DFT results

Formula  Symmetry  Functional  Result
Co3Hf2Sc2  R-3m  OFR2  density of states within about 0.2 eV of the Fermi energy 0.440 states/eV per atom
Mn9SiGe2  P-3m1  GGA-PBEsol  bulk elastic modulus 225 GPa